## polar orthorhombic HfO2 (Pca2_1), titanium–fluorine defect pair (Ti_Hf–F_O), charge 0, spin 1/2, on the O site with 3 Hf at a mean 2.10 Å, about C1 symmetry, nucleus: O with 1 Ti at 2.10 Å and 3 Hf at 2.12 to 2.23 Å, 2.1 Å from the atom with the most spin
HSE06 results
remark: the electron may be partly the host's own
principal ¹⁷O hyperfine value (smallest in size): -1.56 MHz
principal ¹⁷O hyperfine value (middle in size): 4.86 MHz
principal ¹⁷O hyperfine value (largest in size): 5.03 MHz
core-polarization part of the isotropic ¹⁷O hyperfine coupling: 0.43 MHz